[r2SCAN-D4//ωB97X-D3(BJ)] gas-phase dissociative ionization e⁻ + Se(SMe)2 → Se(SMe) + SMe⁺ (rearranged) + 2 e⁻ (remark: not checked against measurements): thermochemical threshold energy at 0 K = 10.00 eV
[B2GP-PLYP-D3(BJ)//ωB97X-D3(BJ)] gas-phase dissociative ionization e⁻ + WCl4(OiPr)2 → WCl3(OiPr)2 + Cl⁺ + 2 e⁻ (remark: not checked against measurements): thermochemical threshold energy at 0 K = 15.71 eV
[CCSD(T)//ωB97X-D3(BJ)] gas-phase dissociative ionization e⁻ + Si(OH)(OMe)3 → Si(OMe)3 + OH⁺ + 2 e⁻ (remark: not checked against measurements): thermochemical threshold energy at 0 K = 18.87 eV
[CCSD(T)//ωB97X-D3(BJ)] dissociative electron attachment to gas-phase CuCl(PF3) forming PF3⁻ and CuCl (remark: not checked against measurements): thermochemical threshold energy at 0 K = 2.19 eV